First-principles data

Q: What does hybrid DFT (HSE06) give for C on Si's site near the interface of nitrided SiO2 on the polar faces of 4H-SiC (1.1 Å into the 4H-SiC from interface 2, the C face, (000-1), of 4H-SiC against nitrided SiO2, at a site bonded to 2 C + 2 N) (remark: one site in one model; one charge is only metastable; its depth differs with its charge; this method missed its lab check)?
A: The E(-3/-4) − EV, with EV of amorphous SiO2 is 6.17 eV and the thermodynamic transition level (-3/-4), energy below the conduction band minimum of amorphous SiO2 is 1.30 eV.

Q: What does hybrid DFT (HSE06) give for interstitial O near the interface of amorphous Al2O3 on amorphous SiO2 (0.7 Å into the amorphous SiO2 from interface 2, bonded to 1 Al + 1 Si at charge +1, bonded to 1 Al + 1 Si at charge -2) (remark: one site in one model; the defect moves or rebonds away from this site; its depth differs with its charge; this method missed its lab check)?
A: The E(-1/-2) − EV, with EV of amorphous SiO2 is 2.61 eV and the thermodynamic transition level (-1/-2), energy below the conduction band minimum of amorphous SiO2 is 4.86 eV.